Sn4PdRh3 (Pm) / r²SCAN / ρλ along the worst axis 30.0 ×10⁻¹⁶ Ω m²
Y2LaSi4 (Immm) / r²SCAN / ρλ along the worst axis 52.2 ×10⁻¹⁶ Ω m²
Zr2Ta3Ru (P63/mmc) / r²SCAN / ρλ along the worst axis 25.1 ×10⁻¹⁶ Ω m²
PtNiS4 (C2/m) / r²SCAN+rVV10 / ρλ along the worst axis 91.8 ×10⁻¹⁶ Ω m²
Mn2CoAl (P4mm) / r²SCAN / ρλ along the worst axis 19.5 ×10⁻¹⁶ Ω m² / degree of spin polarization of the current -25 %
InV2Nb (P4/mmm) / r²SCAN / ρλ along the worst axis 61.0 ×10⁻¹⁶ Ω m²
IrRh9Fe2 (P4/mmm) / r²SCAN / ρλ along the worst axis 17.2 ×10⁻¹⁶ Ω m²
Pt3PdTi2 (Cmmm) / r²SCAN / ρλ along the worst axis 24.4 ×10⁻¹⁶ Ω m² / degree of spin polarization of the current -6 %
GaZn3Hf2 (Pmm2) / r²SCAN / ρλ along the worst axis 20.9 ×10⁻¹⁶ Ω m²
BaLaGa (P4/nmm) / r²SCAN+rVV10 / ρλ along the worst axis 223 ×10⁻¹⁶ Ω m²
Ru3MoP2 (Pmc21) / r²SCAN / ρλ along the worst axis 70.2 ×10⁻¹⁶ Ω m²
Pt6MnTi (P4/mmm) / r²SCAN / ρλ along the worst axis 13.0 ×10⁻¹⁶ Ω m² / degree of spin polarization of the current 4 %
Pt2RuNbTa2 (Pmma) / r²SCAN / ρλ along the worst axis 28.3 ×10⁻¹⁶ Ω m²
Al2AuCu8 (C2/m) / r²SCAN / ρλ along the worst axis 10.6 ×10⁻¹⁶ Ω m²
AlInAu2Sr (P4/nmm) / r²SCAN / ρλ along the worst axis 32.6 ×10⁻¹⁶ Ω m²
ZnIr8Y3 (R3m) / r²SCAN / ρλ along the worst axis 19.1 ×10⁻¹⁶ Ω m²
BaAu2Ga5 (Immm) / r²SCAN / ρλ along the worst axis 21.8 ×10⁻¹⁶ Ω m²
InTiZr2O (P4/mmm) / r²SCAN / ρλ along the worst axis 31.9 ×10⁻¹⁶ Ω m² / degree of spin polarization of the current 49 %
Sn7Rh2La3 (Cmmm) / r²SCAN / ρλ along the worst axis 43.9 ×10⁻¹⁶ Ω m²
Pb3NiPr5 (P63/mcm) / r²SCAN / ρλ along the worst axis 58.5 ×10⁻¹⁶ Ω m² / degree of spin polarization of the current 45 %
Sn6SbTe3S2 (C2/m) / r²SCAN+rVV10 / ρλ along the worst axis 32.4 ×10⁻¹⁶ Ω m²
Sc6Ge2As3Te (C2/m) / r²SCAN / ρλ along the worst axis 45.9 ×10⁻¹⁶ Ω m²
HfYLa2N4 (P2/m) / r²SCAN / ρλ along the worst axis 22.1 ×10⁻¹⁶ Ω m²
PtNi4Se8 (C2/m) / r²SCAN / ρλ along the worst axis 24.0 ×10⁻¹⁶ Ω m²
AlNi2Ti2 (P42/mnm) / r²SCAN / ρλ along the worst axis 28.5 ×10⁻¹⁶ Ω m²
InSbSe2 (R-3m) / r²SCAN+rVV10 / ρλ along the worst axis 216 ×10⁻¹⁶ Ω m²
AlZnRuNi (Pmmm) / r²SCAN / ρλ along the worst axis 16.5 ×10⁻¹⁶ Ω m²
Zr5HfN6 (C2/m) / r²SCAN / ρλ along the worst axis 8.56 ×10⁻¹⁶ Ω m²
NiAl5 (P4/mmm) / r²SCAN / ρλ along the worst axis 12.9 ×10⁻¹⁶ Ω m²
Al3FeHf2 (P63/mmc) / r²SCAN / ρλ along the worst axis 39.1 ×10⁻¹⁶ Ω m²
TiRhCa2O6 (P21/c) / r²SCAN / ρλ along the worst axis 40.8 ×10⁻¹⁶ Ω m² / degree of spin polarization of the current -100 %
AgScGe (P-62m) / r²SCAN / ρλ along the worst axis 161 ×10⁻¹⁶ Ω m²